First-principles data

A sheet of SnSeTe (+2.4% biaxial strain in its plane) was studied in LDA, where its density of states within about 0.2 eV of the Fermi level equals 0.330 states/eV per atom and its mean in-plane stress, positive in tension equals 1.547 N/m.